DFT results

revPBE+D3(BJ) gives Al substituting for Ge in SnGeS4 (I41/a) (1 in 10) (remark: doubtful: it includes the strain energy of another functional's geometry) a substitutional energy of -0.97 eV.